First-principles data

1. CuZr4N2 in Cmcm, orthorhombic: DFT (r2SCAN) C44 86.6 GPa, C55 117 GPa, C66 120 GPa